First-principles data

tetragonal C1 N1 Nb1 Ti1 (P4/mmm) by MACE-MPA-0 (machine-learned potential) -> incompressibility 295 GPa